Computed values

## the first intermediate in the aqueous cleavage of the Ti-O bond of Ti(OH)3-OTi(OH)3 (a cluster model of TiO2) by HF, 3 further explicit waters, etchant at 1 mol/L, a path on which the metal first binds the new group; at this point: with the bond whole and a new group other than water on the metal
B3LYP-D4/C-PCM results
Ti–O distance to the leaving group: 1.827 Å
new Ti–F bond length: 1.836 Å
angle between the newly formed bond and the leaving-group bond: 124 deg

## SiC (P63mc), interstitial Cu at the stacking fault (4,1) on (0001), 4H polytype, Zhdanov numbers counted towards the Si face, charge +1
r2SCAN (VASP) results
Bader partial charge of copper at the most energetically favourable position within or adjacent to the fault: 0.3 e
minimum Cu–C separation for the most stable site at or adjacent to the fault: 1.962 Å
Bader charge of Cu far from the fault: 0.3 e
d_min(Cu–C) far from the fault: 1.962 Å

## elementary step CH₃CCHC(CH₃)O* → CH₃CCHCCH₃* + O* at the Al/Rh-terminated (110) surface of RhAl
rev-vdW-DF2 results
length of the breaking C-O bond in the transition state: 1.74 Å
transition-state imaginary-mode wavenumber with immobile slab atoms, sign dropped: 299 1/cm
net adsorbate charge at the transition state from Bader analysis: -1.54 e
zero-point vibrational energy correction to the forward reaction barrier: -0.06 eV

## hydrogenated amorphous silicon carbide (SiC:H) with 42% H (modelled as Si40C44H60), one N2 molecule, at one cell's bottleneck, centred 1.63 Å from the nearest atom of the undisturbed glass, closest contact N to H 2.06 Å
transition-state theory on r2SCAN+rVV10 results
remark: not checked against measurements; the glass is a bond-switching model; the top is approximate, as no saddle converged; uncertain by an order of magnitude or more; a real film may be far more permeable
log₁₀ gas permeability in mol·m/(m²·s·Pa), that cell, dilute limit, 25 °C: -36.3
log₁₀ gas permeability in mol·m/(m²·s·Pa), that cell, dilute limit, 200 °C: -28.5
log₁₀ gas permeability in mol·m/(m²·s·Pa), that cell, dilute limit, 400 °C: -24.5

## an isolated pair of neutral Ca and Mo atoms, lowest electronic state found, spin-unrestricted
scalar-relativistic CCSD(T) results
remark: unlike r2SCAN's
N↑ − N↓ at 1.3 Å separation: 2
N↑ − N↓ at 1.4 Å separation: 2
N↑ − N↓ at 1.5 Å separation: 2
N↑ − N↓ at 1.6 Å separation: 2
N↑ − N↓ at 2.4 Å separation: 6

## periclase (magnesia), Gd_Mg, charge state +1
PBEsol (partly with r2SCAN force constants) + T-matrix results
remark: not checked against measurements; the defect's scattering is probably a little low; a weak resonance can come from the cell's size
resonance frequency for phonon scattering: 3.7 THz

## a-InGaZnO (In:Ga:Zn = 3:1:2), O atom (bonded to 4 In; 3.34 Å from the defect) at an O vacancy holding one H (charge -1; as H on metal; the missing O was bonded to 3 In and 1 Zn; nearest metals Zn at 1.7 Å, In at 2.1 Å, In at 2.4 Å, In at 2.5 Å and In at 3.5 Å)
LAK on r2SCAN geometries results
remark: such values missed their lab check; a learned potential made the glass; it may ionize in a larger cell; metals trap two of the electrons, and in HSE06 such forms are almost never as stable as charge +1
oxygen-17 quadrupolar coupling C_Q: -1.58 MHz

## bare TiN(100), Cl atom (in Cl2Hf; bonded to Hf, and to Ti of the surface; one of 2 alike) of the adsorbed product of the step HfCl3* → HfCl2* + Cl* (earlier: HfCl4 dissociates at its bond to Cl), coverage 0.86 per nm²
RPBE ΔSCF on r2SCAN+rVV10 geometries results
remark: not checked against measurements; the product may have lower forms
Cl 2p3/2 binding energy shift relative to Cl bonded to Hf in gas-phase HfCl₄ (work function of the adsorbate-free surface added): -3.81 eV

## ZrO₂:Sr (3.12 cat%) in the monoclinic P21/c phase with compensating V_O on 1.56% of sites, epitaxial constraint: polar phase (001), biaxial strain +2%, orientation of lowest energy for this phase, 1 SQS, Zr₃₁SrO₆₃
r2SCAN+rVV10 results
remark: not checked against measurements
shortest pseudocubic lattice parameter: 5.167 Å
pseudocubic lattice parameter bpc, with apc ≤ bpc ≤ cpc: 5.169 Å
longest cell edge in the pseudocubic setting: 5.387 Å

## wurtzite Al0.75Sc0.25N with In on 12.5% of the cation sites, stress-free, one quasi-random Al30Sc12In6N48 cell, uniform polarization reversal through the layered hexagonal structure
DFT-r2SCAN results
remark: not checked against measurements
polarization reversal barrier: 167.3 meV per formula unit
ΔE between final and initial polarization states, E_final − E_initial, with dopants kept on their original sites: 7.4 meV per formula unit
spontaneous polarization Ps (half the switched charge along c): 116.3 μC cm⁻²

## SiH₃I* → SiH₃* + I* on the Si-terminated C54-TiSi₂(111) surface
r2SCAN+rVV10//rev-vdW-DF2 results
remark: the same calculation in rev-vdW-DF2 missed its lab check; it probably has a faster way to split
ETS − E(gas-phase reactant): -0.04 eV

## m-phase ZrO₂ (P21/c) containing germanium at 3.12% and titanium at 3.12% of all cations, 0 GPa, Zr₃₀GeTiO₆₄ quasirandom supercell, single configuration
r2SCAN+rVV10 results
εr^S (static, mean): 20.5
smallest eigenvalue of the static εr tensor at zero strain change: 16.7
intermediate principal static κ at fixed strain: 21.0
highest principal component of the static clamped-strain permittivity: 23.7

## Ru (0001), bare, reaction [C4H9S]* + HfCp(NMe2)3 → NMe2* + [C4H9S]Hf(C5H5)(NMe2)2 (HfCp(NMe2)3 = (cyclopentadienyl)tris(dimethylamido)hafnium) at a full inhibitor layer of butanethiol (bound by BuSH → C4H9S* + ½ H2; 5.7 per nm²), 1.57 nm² supercell
optB88-vdW//r2SCAN+rVV10 results
remark: not checked against measurements; a structure isn't fully relaxed; a surface atom is drawn up, over an unknown barrier; an inhibitor lifts off the surface, over an unknown barrier; from a constrained structure, not a true saddle
ETS relative to the separated reactants: 5.30 eV
activation barrier relative to the adsorbed state: 6.20 eV

## gas-phase dissociative ionization e⁻ + Mg(NH2)(OiPr) → Mg(NH2)⁺ + OiPr + 2 e⁻
ωB97M-V//ωB97X-D3(BJ) results
remark: not checked against measurements
0 K thermochemical limit for the reaction: 11.18 eV

## β-Si₃N₄(0001) with NH₂ and NH coverages of 6.0 and 6.0 nm⁻², band of the free N-H stretch of hydrogen-bonded NH2 bonded to Hf and Si (one mode per cell) at the reacting site after the step N-H* + Hf(OMe)4 → N-Hf(OMe)3* + MeOH, cell area 1.5 nm²
r2SCAN+rVV10 results
remark: such values missed their lab check in r2SCAN+rVV10; the product may have lower forms; rough for a hydrogen-bonded group
anharmonic frequency (Morse estimate): 3333 1/cm

## antipolar orthorhombic (Pbca) ZrO2 with La on 12.5% of the cation sites and compensating vacancies on 3.12% of the O sites, with the dopants filling adjacent cation planes in turn, normal to the polar phase's c axis, no applied stress or strain, modeled with a Zr₂₈La₄O₆₂ cell
DFT-r2SCAN results
remark: not checked against measurements; the antipolar phase is strongly distorted
shortest pseudocubic lattice parameter: 5.134 Å
pseudocubic lattice parameter bpc, with apc ≤ bpc ≤ cpc: 5.204 Å
longest cell edge in the pseudocubic setting: 5.267 Å